DFT results

reactant complex of the gas-phase oxidative addition Ru(acac)2(CO) + NH3 → RuH(acac)2(NH2)(CO), singlet; acac: acetylacetonate
functional: PW6B95-D3(BJ)//ωB97X-D3(BJ)
remark: not checked against measurements
H − H(separated reactants) at 298 K: -113.5 kJ/mol

V_WV_Se vacancy complex on adjacent sites in freestanding monolayer 2H-WSe2
functional: r2SCAN+rVV10 + SOC
remark: such values missed their lab check
(−1/−2) thermodynamic transition level above the valence band edge: 1.61 eV
(−1/−2) thermodynamic transition level below the conduction band edge: -0.19 eV
ε(-1/-2) − E_vac: -3.48 eV

Ge, N_Ge, at the measured lattice, charge -1, atom: Ge with 3 Ge at 2.46 to 2.47 Å and 1 N at 3.05 Å, 3.1 Å from the defect
functional: PBEsol ΔSCF on r2SCAN geometries
remark: such values missed their lab check; one k-point can split like atoms by about 0.3 eV
Ge 2p binding energy shift with respect to the pristine bulk: -0.92 eV

near-interface Si dangling bond with two C and one N back-bonds at nitrided SiO2 on 4H-SiC(11-20), 0.6 Å into the 4H-SiC from interface 1, total charge -1, reaction: Si-H + H in a bond of the channel → bare Si + H2
functional: HSE
remark: one path at one site in one model; this method missed its lab check
energy of the initial state relative to the neutral dangling bond alone, H2 in the gas and an electron at the conduction edge of 4H-SiC: 1.18 eV
energy of the final state relative to the neutral dangling bond alone, H2 in the gas and an electron at the conduction edge of 4H-SiC: -0.12 eV

adsorbed Al(CH3)Cl2 on Ru(0001)
functional: optB88-vdW//rev-vdW-DF2
remark: the same calculation in rev-vdW-DF2 missed its lab check; a bond is so stretched that an adsorbate may be little more than its pieces; some starts fell apart, so it may be short-lived
surface binding energy of the adsorbate, Eb (negative if bound): -2.31 eV
formation energy (reference phases: Al(s), CH4(g), HCl(g), H2(g)): -4.09 eV

the reaction Mo(N(CH3)2)4* + O* → Mo(CH3NCH2)(N(CH3)2)3* + OH* on Mo(110)
functional: rev-vdW-DF2
r(C···H) of the scissile bond in the transition structure: 1.48 Å
length of the forming H-O bond in the transition state: 1.24 Å
abs(ν_imag) at the TS, rigid slab: 1382 cm^-1
transition-state net Bader charge of the adsorbate: -1.98 e
ZPE(TS) − ZPE(reactant state): -0.19 eV

non-defect O atom near the interface of a-InGaZnO4 with an a-Al2O3 overlayer, 3.1 Å into the amorphous Al2O3 from interface 2, total charge +1, reaction: O-H → H on another O, sought towards the channel's middle
functional: r²SCAN
remark: one path at one site in one model; may include a change elsewhere in the stack; an end point may not be fully relaxed; the products have a lower arrangement; only H's modes are counted; not checked against measurements
ZPE correction to Ea,fwd with ordinary hydrogen (protium): -0.147 eV
zero-point energy correction to the forward activation energy, with deuterium: -0.104 eV
zero-point correction to the reverse barrier with hydrogen: -0.139 eV
zero-point energy correction to the reverse barrier for deuterium: -0.099 eV
ZPE(final state) − ZPE(initial state), H isotope: -0.007 eV
zero-point energy correction to the reaction energy, with deuterium: -0.005 eV

SnF4 on the hydroxylated (0001) face of alpha-phase Al2O3 bearing 15.3 bridging OH nm⁻², intact molecule, surface coverage 0.73 nm^-2
functional: r2SCAN+rVV10
remark: at best metastable, as a reacted form is lower in r2SCAN+rVV10; a bond of the surface opens
net charge of the adsorbed species by Bader partitioning: -0.24 e
vacuum energy level shift on adsorption: 1.97 eV

gas-phase reaction GeMe3(OMe) → GeMe3 + OMe
functional: a collision-limit estimate on CCSD(T)//PBE0-D3(BJ)
remark: not checked against measurements
upper-limit estimate of log10(k∞ / s⁻¹) at T = 200 °C: -25.4
upper-limit estimate of log10(k∞ / s⁻¹) at T = 300 °C: -17.8
upper-limit estimate of log10(k∞ / s⁻¹) at T = 400 °C: -12.4

Al3N4Y (Cm, monoclinic), Ta_Al, ordered alloy, Wyckoff position 2a, coordinated by 4 N at an average distance of 1.95 Å
functional: HSE
remark: spin-orbit coupling matters here, and is left out; less sure for a partly filled d or f shell; the host's gap may be too narrow
(+2/+1) thermodynamic transition level above the valence band edge: 2.90 eV
(+2/+1) thermodynamic transition level below the conduction band edge: 0.84 eV
(+1/0) thermodynamic transition level above the valence band edge: 3.35 eV
(+1/0) thermodynamic transition level below the conduction band edge: 0.39 eV

In-Ga-Zn oxide (amorphous, 4:2:3 metal atomic ratio), O vacancy (charge +1; the missing O was bonded to 4 In; nearest metals In at 2.2 Å, In at 2.3 Å, In at 2.4 Å, In at 2.5 Å and In at 3.2 Å)
functional: LAK on r2SCAN geometries
remark: not checked against measurements; a learned potential made the glass; it may ionize in a larger cell; this form is never the stable one in HSE06
standard deviation σ of the entire In, Ga and H hyperfine pattern in ESR: 144.0 mT
rms EPR linewidth ΔB_rms (whole pattern, In, Ga and H hyperfine structure, top-contributing nucleus left out): 79.8 mT
normalized participation ratio of the spin density (~170-atom cell): 0.156

short-circuited IrAl/KNbO3/IrAl (001) heterostructure with Ir-terminated IrAl and with KNbO3 in the tetragonal P4mm phase, 17 cation-containing layers, KO facing the electrodes, IrAl of CsCl type strained into registry with the film, atomically abrupt, monodomain
functional: r2SCAN+rVV10
remark: not checked against measurements; the electrode is strained by up to 6.1%; sensitive to the k-mesh; carriers spilled into the film in r2SCAN+rVV10, so barriers and fields reflect a pinned band edge, not the interface
out-of-plane electric field in the film (negative when opposite to the polarization): -2.5 MV/cm

W (Im-3m, cubic), free-standing (110) slab, 0.67 nm thick,, thickness of 3 atomic planes
functional: RPBE on rescaled r2SCAN geometries
remark: this method missed its lab check on elements' work functions
work function: 4.72 eV

solid C9H21O3Sb (SMILES CC(C)[O][Sb]([O]C(C)C)[O]C(C)C), molecular crystal, orthorhombic, Pbca, Z = 8
functional: rev-vdW-DF2
mean Sb-O bond length: 2.013 Å
shortest intermolecular antimony–oxygen contact distance: 2.59 Å
shortest intermolecular Sb···Sb distance: 3.79 Å
shortest intermolecular antimony–carbon contact distance: 3.60 Å

CH3CCH3 adspecies on the Si termination of C54 TiSi2(111)
functional: RPBE//rev-vdW-DF2
remark: the same calculation in rev-vdW-DF2 missed its lab check
formation energy relative to CH4(g) and H2(g): 3.32 eV

bare TiN(100) versus amorphous SiO2 with 4.1 OH per nm², initial uptake of RuO4 after the inhibitor benzotriazole (100 Pa; a full layer wherever it stays), precursor at 10 Pa
functional: transition-state theory on r2SCAN+rVV10 (no better than guessing on published processes)
remark: this method missed its lab check on sticking probabilities; first steps on ideal surfaces, not a film's selectivity; one patch of a glass that a learned potential made; the limits are for a further step that takes 1 s or no time; the slab has a lower form; this approach missed its lab check on selectivity; uptake on SiO2 may be too low; uptake on TiN(100) is rough
lower-bound log₁₀ uptake-rate ratio, TiN(100)/SiO2, at 150 °C: 7.0
lower-bound log₁₀ uptake-rate ratio, TiN(100)/SiO2, at 250 °C: 0.9
lower-bound log₁₀ uptake-rate ratio, TiN(100)/SiO2, at 350 °C: 0.2
upper estimate of the log10 relative uptake rate, TiN (100) versus SiO2, at 150 °C: 19.1
upper estimate of the log10 relative uptake rate, TiN (100) versus SiO2, at 250 °C: 3.5
upper estimate of the log10 relative uptake rate, TiN (100) versus SiO2, at 350 °C: 4.5

HfO2 (Pca2_1, orthorhombic), As_i
functional: HSE
remark: a lower state may be missing; the host's gap may be too narrow; this method missed its lab check
(+1/−1) thermodynamic transition level above the valence band edge: 3.73 eV
(+1/−1) thermodynamic transition level below the conduction band edge: 2.35 eV

hydrogen-terminated Si(001) 2×1 surface, band of the twist of BH2 bonded to Ge and Si (mixed with the Ge-B stretch of BH2 bonded to Ge and Si; the higher in wavenumber of 2 such; one mode per cell) at the reacting site after the step BH3(g) + H* → BH2* + H2(g) (at a surface Ge atom next to Si), supercell cross-section 2.4 nm²
functional: r2SCAN+rVV10
remark: the product may have lower forms
harmonic normal-mode frequency: 632 cm^-1

bixbyite In2O3 (Ia-3, cubic), V_In, charge state +2, total spin 3/2, In site with CN = 6 (avg. In–O 2.19 Å), point group ≈ C2
functional: DD-PBE0 on HSE06 geometries
remark: a lower, rearranged state exists; the state is in doubt; the ground state is unsure
total indium spin population: -0.04 electrons
total oxygen spin population: 3.04 electrons

C_B–H_ad complex in free-standing monolayer h-BN
functional: dielectric-dependent range-separated hybrid r2SCAN
remark: the same atoms are lower as another defect; one charge is never the lowest in HSE06 (negative U); the conduction band edge is a weakly bound state; such values missed their lab check
(+2/+1) thermodynamic transition level below the conduction band edge: 6.91 eV

an isolated pair of neutral Mn and Sr atoms, lowest electronic state found, head-on collision, by centre-of-mass energy
functional: scalar-relativistic MP2
remark: not checked against measurements; less sure, as one determinant describes the pair poorly
closest-approach distance at 3 eV: 2.327 Å

Σ41 (443)[1-10] symmetric tilt grain boundary in bcc Ta
functional: r2SCAN + Landauer transport
remark: this method missed its lab check; may not be converged
area-specific resistance: 0.673 fΩ m²
average probability of electron reflection: 53.5 %
Landauer–Büttiker conductance per unit area: 0.7959 ×10¹⁵ S/m²

amorphous InGaZnO4, O atom (neighbours Zn at 1.95 Å (which has 4 O), Ga at 1.95 Å (5 O), In at 2.15 Å (5 O), Zn at 2.22 Å (4 O); 2.44 Å from the defect) at interstitial H (charge 0; as H on metal; nearest metals Zn at 1.6 Å, In at 2.0 Å, Zn at 2.5 Å, Zn at 2.7 Å and Ga at 3.0 Å)
functional: r²SCAN
remark: a learned potential made the glass; the structure isn't a minimum in HSE06; this form is never the stable one in HSE06
A_iso(¹⁷O): -31.7 MHz
¹⁷O hyperfine coupling Axx (smallest-magnitude principal value): -14.2 MHz
¹⁷O hyperfine tensor eigenvalue of second-largest magnitude: -14.5 MHz
oxygen-17 principal hyperfine parameter A of largest magnitude: -66.6 MHz

gas-phase dissociation ZnEt2(SMe2)⁺ → ZnEt(SMe2)⁺ + C2H5
functional: ωB97M-V//ωB97X-D3(BJ)
remark: not checked against measurements
D(0 K): 0.61 eV

monoclinic O2Zr (P2_1/c, monoclinic), La_Zr, charge +1, spin 1, about C1 symmetry, nucleus: La with 7 O at 2.32 to 2.42 Å, part of the defect, 2.35 Å from the atom with the most spin
functional: HSE
remark: a lower, rearranged state exists; the isotropic part lacks core polarization
smallest-magnitude principal value of the ¹³⁹La hyperfine tensor: 56.9 MHz
intermediate-magnitude principal value of the ¹³⁹La hyperfine tensor: 90.6 MHz
largest-magnitude principal value of the ¹³⁹La hyperfine tensor: 119 MHz

Nb5Te4 (I4/m, tetragonal), DFT-r2SCAN optimised crystal structure
functional: r2SCAN + SOC + Boltzmann transport with a constant mean free path
remark: not checked against measurements
orbital MR (B ⊥ I, Bλ = 100 T nm, three-axis average): 1.8 %
orbital MR (B ⊥ I, Bλ = 1000 T nm, three-axis average): 57 %
orbital Δρ/ρ (B ∥ I, three-axis average, Bℓ = 100 T nm): 0.98 %
orbital Δρ/ρ (B ∥ I, three-axis average, Bℓ = 1000 T nm): 23 %

β-Ga2O3, V_O–V_Ga complex, charge 0, spin 1/2, on the Ga site with 4 O at a mean 1.84 Å and the O site with 3 Ga at a mean 1.91 Å, about Cs symmetry, nucleus: Ga with 4 O at 1.82 to 1.87 Å, 4.29 Å from the atom with the most spin
functional: r2SCAN on HSE06 geometries
remark: the isotropic part lacks core polarization; in a test radical the isotropic part was over 25% off the all-electron value
⁶⁹Ga isotropic hyperfine coupling: -5.66 MHz
anisotropic part (A∥ − a_iso)/2 of the ⁶⁹Ga hyperfine interaction: 0.45 MHz

atomic H on the Cu(110) surface, 1.8 H atoms/nm², most stable site
functional: RPBE on rescaled rev-vdW-DF2 geometries
remark: the same calculation in rev-vdW-DF2 missed its lab check on pure metals
E_ads(H) vs. ½ H2(g) (exothermic if < 0): 0.04 eV

indium gallium oxide (amorphous, 1 In per 2 Ga), hydroxyl's H at interstitial H (charge +1)
functional: LAK on r2SCAN geometries
remark: such values missed their lab check, which had only other elements; a learned potential made the glass; some sites include a lasting rearrangement of the glass
avg. absolute ²H QCC (C_Q, 8 sites): 0.222 MHz
minimum magnitude of the ²H quadrupolar coupling constant C_Q over 8 sites: 0.157 MHz
largest absolute ²H quadrupole coupling constant C_Q among 8 sites: 0.288 MHz
site-to-site variation in the absolute ²H quadrupole coupling constant C_Q (1σ, 8 sites): 0.043 MHz

β-N4Si3 (P6_3/m, hexagonal), Zr_Si, charge state 0, defect concentration 1×10²⁰ cm⁻³, orientational average
functional: HSE06 (partly with r2SCAN force constants) + T-matrix and Boltzmann transport
remark: the same calculation in r2SCAN missed its lab check; may not be converged in the phonon mesh; this method makes the pure crystal's conductivity far too high
phonon thermal conductivity at 300 K with the defect's mass mismatch but unchanged force constants: 103 W m-1 K-1
κL (300 K, defect IFC perturbation only): 92.2 W m-1 K-1

H-covered GaN(0001), with one Al atom in the nearest like top site that isn't bonded to the site, reaction H* + H* → H2(g) (recombinative desorption) at two neighbouring top atoms (Ga-H and Ga-H), three out of four top-layer atoms carry H, 1.05 nm² simulation cell
functional: r2SCAN+rVV10
remark: not checked against measurements
reaction energy with products at infinite separation: 2.40 eV
pre-desorption reaction energy (to adsorbed products): 2.16 eV
desorption energy of the gaseous product: 0.23 eV

the gas-phase reaction Pb(OMe)4 → PbH(OMe)3 + HCHO
functional: r2SCAN-D4//PBE0-D3(BJ)
remark: not checked against measurements
reaction enthalpy ΔHr at T = 298 K: 68.3 kJ/mol